Calculated properties

r2SCAN+rVV10 gives the band of the Si-O stretch of O bonded to Mo and Si (mixed with the Mo-O stretch of O bonded to Mo and Si; one mode per cell) at the reacting site before the step O-MoCl3(OH)* + H2O → O-MoCl2(OH)2* + HCl (earlier: MoCl5 binds at O-H and loses Cl as HCl, then H2O replaces the grafted group's Cl with OH, releasing HCl) on α-cristobalite SiO2(101) surface with 4.9 single silanol groups per nm² (1.6 nm² supercell) (remark: not checked against measurements) an infrared intensity I_⊥ (per cell, field perpendicular to the surface plane) of 370 km/mol.